At the HSE06 + a hydrogenic model with r2SCAN's band mass level, a B-on-Pb substitution in B1 lead monoselenide (remark: spin-orbit coupling matters here, and is left out; this method missed its lab check) shows a donor level (0/+1) above Ev of 0.72 eV and a donor level (0/+1) below Ec of 0.00 eV. According to DFT (r2SCAN), an O atom (bonded to 3 Ga; 2.78 Å from the defect) at an O vacancy holding one H (charge +1; as H on metal; the missing O was bonded to 2 Ga and 1 Zn; nearest metals Ga at 2.0 Å, Ga at 2.0 Å, Zn at 2.6 Å, Ga at 3.1 Å and Ga at 3.3 Å) in amorphous Ga-Zn oxide (Ga:Zn = 5:1) (remark: not checked against measurements; a learned potential made the glass; without the cell's charged background, about 0.2 eV higher per unit of positive charge; with the core hole its sign may differ) has a ΔEB(O 1s, initial state) with respect to the pristine-film O average of 0.03 eV and an initial-state contribution to the O 1s binding energy shift, referenced to the same atom with no defect present of 0.13 eV. According to r2SCAN+rVV10, Ti at the coincidence interface of Cu(111) with two sheets of graphene (substituting on the most compressed Cu site, one solute atom per 0.66 nm², matched at 12:13 surface cells, rotated by 16.1°, graphene strained by -1.5% and -1.5%) (remark: not checked against measurements; an idealized interface, with no sites tried inside the graphene) has an E_seg relative to a substitutional site in bulk Cu (negative if bound) of 0.00 eV. At the detailed balance with unit sticking on optB88-vdW//rev-vdW-DF2 level, Al(CH₃)₃ adsorbed on the Pt(111) surface (remark: the same calculation in rev-vdW-DF2 missed its lab check on binding energies; a bond is so stretched that an adsorbate may be little more than its pieces) shows a log10 of the desorption rate constant in s⁻¹ at 200 °C of -8.7, a log10 of the desorption rate constant in s⁻¹ at 300 °C of -3.9 and a log10 of the desorption rate constant in s⁻¹ at 400 °C of -0.6. According to DFT (r2SCAN), an O atom (bonded to 2 In and 2 Zn; 3.55 Å from the defect) at an O vacancy with one H 2.1 Å away (charge -1; as H on metal; the missing O was bonded to 3 In and 1 Zn; the metals nearest to the vacant site are Zn at 1.7 Å, In at 1.7 Å, In at 2.1 Å, In at 2.6 Å and Zn at 3.6 Å) in amorphous In-Ga-Zn oxide (In:Ga:Zn = 2:1:2) (remark: not checked against measurements; a learned potential made the glass; it may ionize in a larger cell; metals trap two of the electrons, and in HSE06 such forms are almost never as stable as charge +1; without the cell's charged background, about 0.2 eV higher per unit of positive charge; with the core hole its sign may differ) has a ΔEB(O 1s, initial state) with respect to the pristine-film O average of 0.11 eV and an initial-state contribution to the O 1s binding energy shift, referenced to the same atom with no defect present of -0.13 eV. According to CCSD(T) with measured sublimation enthalpies and rev-vdW-DF2's formation energy of the solid, the reaction 3 Al(CH3)3(g) + NiCl2(g) → NiAl(s) + 2 Al(CH3)2Cl(g) + 5 CH3(g) has a reaction enthalpy at 298 K of 3.52 eV. According to PW6B95-D3(BJ)//ωB97X-D3(BJ), the gas-phase ligand-exchange reaction RhCl(CO)₂ + BBr₃ → RhBr(CO)₂ + BBr₂Cl (remark: not checked against measurements) has an enthalpy change from reactants to products at 298 K of -29.9 kJ/mol. At the DFT (r2SCAN) level, an O atom (bonded to 3 Ga; to 1 In and 3 Ga without the defect; 3.97 Å from the defect) at an O vacancy holding one H (charge -1; as H on metal; the missing O was bonded to 1 In, 1 Ga and 1 Zn; nearest metals Ga at 1.5 Å, In at 1.8 Å, Zn at 2.3 Å, In at 3.4 Å and Ga at 3.6 Å) in amorphous In-Ga-Zn oxide (In:Ga:Zn = 1:4:1) (remark: not checked against measurements; a learned potential made the glass; metals trap two of the electrons, and in HSE06 such forms are almost never as stable as charge +1; without the cell's charged background, about 0.2 eV higher per unit of positive charge; with the core hole its sign may differ) shows a ΔEB(O 1s, initial state) with respect to the pristine-film O average of 0.28 eV and an initial-state contribution to the O 1s binding energy shift, referenced to the same atom with no defect present of -0.40 eV. According to HISS, an O vacancy in the near-interface region of Al-doped HfO₂/SiO₂ on Si(001) (0.8 Å into the amorphous SiO2 from interface 2, the first interface of SiO2 with HfO2, total charge 0, reaction: Si-Si + H2 → Si-H + H-Si) (remark: one path at one site in one model; an end point may not be fully relaxed; may include a change elsewhere in the stack; more than one step, with one saddle converged; the path dips below its end; not checked against measurements) has an activation energy of the reverse reaction of 3.17 eV. At the hybrid DFT (HSE06) level, a Be-on-Ga substitution complexed with the F interstitial in GaN (gallium mononitride) (lowest-energy structure taken separately for each charge) (remark: the pair may not be bound; not checked against measurements) shows a relaxation volume for q = -2, EF at the VBM of 5.7 Å³, a relaxation volume at charge -2, Fermi level at the bottom of the conduction band of -6.5 Å³, a change in formation energy per unit tensile biaxial strain in the (001) plane for charge state -2 with the Fermi level at the valence band maximum of 72 meV/%, a rate of change of the formation energy with uniaxial-stress tensile strain along [100], q = -2, Fermi energy at the valence band edge, lowest value over orientations of 12 meV/% and a max. dE_f/dε over orientations (uniaxial stress ∥ [100], tensile ε > 0, q = -2, EF = E_VBM) of 31 meV/%. At the r2SCAN+rVV10 level, a t-Hf₀.₅Zr₀.₅O₂ (100) slab in vacuum (P42/nmc, 8 cation layers) (orientation given in the axes of a 3.6 × 3.6 × 5.2 Å cell, Hf planes alternating with Zr planes, both faces clean) (remark: not checked against measurements; it may have no barrier to the lower form; only metastable) shows a mean cation–O bond length for 2-coordinate O at the surface of 2.05 Å and an average Bader charge on surface O atoms bonded to 2 cations of -1.25 e. At the LAK on r2SCAN geometries level, a Ga atom (bonded to 5 O; to 4 O without the defect; 2.42 Å from the defect) at interstitial H (charge -1; as a hydroxyl; nearest metals Ga at 2.4 Å, Ga at 2.5 Å, Ga at 2.6 Å, Ga at 2.8 Å and Zn at 3.0 Å) in amorphous ternary oxide containing gallium and zinc in a mole ratio of 2 to 1 (remark: such values missed their lab check; a learned potential made the glass; metals trap two of the electrons; includes a lasting rearrangement of the glass) shows a ⁷¹Ga C_Q of 15.1 MHz. At the r2SCAN+rVV10//rev-vdW-DF2 level, NH₂* + O* -> NH* + OH* on Si/Ti-terminated Ti₅Si₃ (0001) (remark: the same calculation in rev-vdW-DF2 missed its lab check; run without spin, with rev-vdW-DF2's change with spin added; the program warned about an electronic state; an adsorbed atom has sunk below the surface; a much lower path may exist) shows a ΔE‡ from the separately adsorbed reactants of 2.67 eV. At the level of a mean-field microkinetic model on optB88-vdW//rev-vdW-DF2 (worse than guessing on published processes), thermal ALD of Ni on Ni(111) from Ni(CH2CHCH2)Cp, then HI, then H2 (doses: 10 Pa for 2 s then 100 Pa for 10 s then 100 Pa for 10 s, with 5 s purges) (remark: this model missed its lab check; the model has no sink for the precursor's carbon, so any that stays limits growth) shows a lower bound of the atomic layer deposition temperature window, scanned over 50–400 °C of 275 °C. At the DFT (PBEsol) level, one Co atom adsorbed on the Ag(111) slab with an applied equibiaxial tensile strain of 3% (remark: not checked against measurements) shows an adatom migration barrier for hopping in the most favourable direction of 0.060 eV. According to ωB97X-D3(BJ), the reactant complex of the gas-phase reaction Si(CH3)3(NHSi(CH3)3) + Si(NH2)(OSiH3)3 → Si(CH3)3(NH2) + Si(CH3)3(NHSi(OSiH3)3) (singlet; second reactant: a molecular model of an amino group on oxide; surface modeled: silicon oxynitride) has an internuclear distance R(Si–N) for the longer bond formed on going from reactants to products of 3.86 Å and a Mayer bond order (MBO) of the longer Si–N bond made in the reaction of 0.00. At the binary-encounter-Bethe (BEB) theory on G0W0 levels//ωB97X-D3(BJ) level, gaseous Ag(CNMe) (name: (methyl isocyanide)silver) (remark: not checked against measurements) shows a peak total electron-impact ionisation cross-section of 13.5 Å² and an E(σ_max) for electron-impact ionization of 74 eV. At the r2SCAN ΔSCF on HSE06 geometries level, a Si atom (bonded to 1 O at 1.69 Å and 3 Si at 2.35 to 2.36 Å; 1.8 Å from the defect's centre; 0.7 Å into the Si from the interface) at a regular Si-Si bond with added H (charge -1; 0.3 Å into the amorphous SiO2 from the interface) in a stack of SiO2 on Si(001) (remark: atoms' shifts narrowly missed their lab check; one small model of the interface; the passivant doesn't stay bonded at the defect; the frozen core made Si's shifts 12% too large in test molecules) shows a Si 2p binding energy shift with respect to the average in the interior of defect-free silicon of 0.61 eV. According to PBEsol on HSE06 geometries, a Mg-on-B substitution complexed with a Mg-on-B substitution in zinc-blende boron nitride (charge -1, spin 1/2, about C2v symmetry, nucleus: N with 4 B at 1.55 to 1.57 Å, 5.15 Å from the atom with the most spin, mean of 2 alike) has an isotropic hyperfine parameter A_iso of ¹⁴N of 1.55 MHz, a dipolar hyperfine coupling T of ¹⁴N (A∥ = A_iso + 2T) of 1.22 MHz, a quadrupolar coupling constant CQ for nitrogen-14 of -0.17 MHz and a Voronoi atomic spin population ρ of 0.019 electrons. At the harmonic transition-state theory on optB88-vdW//rev-vdW-DF2 level, dissociation of adsorbed SiH₂Cl₂ into SiHCl₂* and H* on the Ru/Si-terminated (110) surface of CsCl-type RuSi at a Cl precoverage of 7.2 nm⁻² (0.97 nm² of surface per periodic cell) (remark: the same calculation in rev-vdW-DF2 missed its lab check on clean surfaces' barriers; the layer rearranges into a higher form than its reference, and a lower one may exist; the surface itself rearranges) shows a base-10 logarithm of the forward reaction rate constant in s⁻¹ at 200 °C of 11.4, a base-10 logarithm of the forward reaction rate constant in s⁻¹ at 300 °C of 11.7 and a base-10 logarithm of the forward reaction rate constant in s⁻¹ at 400 °C of 12.0. At the PBEsol ΔSCF on r2SCAN+rVV10 geometries level, an O atom (bonded to C, and to Al of the surface) of intact adsorbed acetic acid on hydroxylated α-Al₂O₃(0001) surface with 5.1 terminal and 5.1 bridging OH groups per nm² (adsorbed at an areal density of 0.73/nm²) (remark: not checked against measurements; a bond of the surface opens) shows an O 1s core-electron binding energy shift (ΔCEBE) relative to O bound to C in an isolated AcOH molecule of 0.99 eV. According to DFT (r2SCAN), zinc blende ZnO with Y on 8.33% of the cation sites and compensating vacancies on 4.17% of the cation sites (stress-free, one quasi-random Zn42Y4O48 cell) (remark: not checked against measurements) has a relative energy with respect to the wurtzite phase of 10.2 meV per formula unit. At the DD-PBE0 on HSE06 geometries level, a B-on-Si substitution complexed with the K interstitial in alpha-quartz silicon(IV) oxide (charge +1, spin 1/2, about C1 symmetry, nucleus: O with 1 Si at 1.65 Å and 1 K at 2.44 Å, with the most spin) shows an isotropic ¹⁷O hyperfine constant A_iso of -50.3 MHz, an A_dip(¹⁷O) (A∥ = A_iso + 2A_dip) of -137 MHz, a ¹⁷O CQ of -16.1 MHz and a Voronoi atomic spin population ρ of 0.938 electrons. According to ωB97M-V/SMD//B3LYP-D4, the breaking of the P–O linkage by HF in water for phosphosilicate glass modeled as the PO(OH)₂-OSi(OH)₃ cluster (3 additional explicit water molecules, 1 M etchant, associative mechanism) (remark: this method missed its lab check) has a relative Gibbs energy of the pre-reactive complex (25 °C, separated reactants as zero) of -14.7 kJ/mol. At the r2SCAN+rVV10 level, HfO₂:Ca (Pca2₁, 6.25% cation-site substitution, 3.12% of O sites vacant for charge balance) (film constrained in plane to the (111) net of the polar phase, biaxially strained by +2%, own lowest-energy orientation, alloy modeled by one Hf₃₀Ca₂O₆₂ SQS) (remark: not checked against measurements) shows a short lattice constant of the pseudocubic cell of 5.065 Å, an intermediate pseudocubic lattice parameter of 5.117 Å and a long-axis lattice parameter of the pseudocubic cell of 5.279 Å. According to r2SCAN-D4//ωB97X-D3(BJ), the homogeneous gas-phase abstraction Rh(η5-C5H4Et)(CO)2 + OH → Rh(cyclo[C(CHCH₃)CHCHCHCH])(CO)₂ + H₂O (remark: the same calculation in ωB97M-V missed its lab check on transition metals' reaction enthalpies) has an enthalpy change from reactants to products at 298 K of -136.6 kJ/mol. At the rev-vdW-DF2 level, the conversion of Mo(C₆H₆)₂(g) + 2 SiH₂I₂(g) into MoSi₂(s) + C₆H₆(g) + 3 C₂H₂(g) + 4 HI(g) (remark: this method missed its lab check, putting depositions too far uphill) shows a reaction energy (electronic) of 6.54 eV, a ΔrG at 200 °C, pi = 1 bar for every gas of 2.56 eV, a ΔrG at 300 °C, pi = 1 bar for every gas of 1.83 eV and a ΔrG at 400 °C, pi = 1 bar for every gas of 1.08 eV. According to DFT (r2SCAN), a C-on-O substitution complexed with the H interstitial in beta-gallium sesquioxide (at the O site with 3 Ga neighbors (average distance 1.91 Å), spin moment 1 μB in the +2 charge state and 0 μB in the +1 charge state, with the +1 charge state in a metastable structure) (remark: it has rearranged away from the named sites; one charge is never the lowest (negative U); this method missed its lab check) has a double donor level (+1/+2) above Ev of 1.13 eV and a double donor level (+1/+2) below Ec of 1.89 eV. At the DFT (r2SCAN) level, Hf-on-Si substitution near the interface between an orthorhombic Hf₀.₅Zr₀.₅O₂(100) overlayer and amorphous SiO₂ (2.1 Å into the amorphous SiO2 from interface 2, at a site bonded to 4 O, Fermi level at the VBM of orthorhombic Hf0.5Zr0.5O2, against hcp Hf and Si) (remark: one site in one model; includes a wider rearrangement of the stack; its depth differs with its charge; not checked against measurements) shows a formation energy for a defect charge of +2 of -2.90 eV. At the DFT (r2SCAN) level, a Ga atom (bonded to 4 O at 1.82 to 1.93 Å) (the higher in coupling of 2 such) in amorphous oxide with a metal composition of In:Ga:Zn = 1:2:1 (defect-free quenched configuration #7) (remark: such values missed their lab check; a learned potential made the glass) shows a ⁷¹Ga C_Q of 19.5 MHz and a quadrupolar asymmetry parameter ηQ of 0.74. According to DFT (r2SCAN), a Sr-on-In substitution in Al₃InP₄ in P4̄3m, No. 215 (ordered phase of the alloy) has a Bader charge on Sr for defect charge state q = +2 of 1.48 e and a Bader charge on Sr for defect charge state q = -1 of 1.41 e. At the optB88-vdW//rev-vdW-DF2 level, bond scission CH₃CH₂OH* → CH₃CH₂O* + H* on Mo(110) bearing 1.1 coadsorbed toluene per nm² (1.75 nm² of surface per periodic cell) (remark: the same calculation in rev-vdW-DF2 missed its lab check on clean surfaces' barriers) shows an ETS − EIS, with the adsorbed reactant as initial state of 0.24 eV and a reverse activation barrier from the separately adsorbed products of 1.88 eV.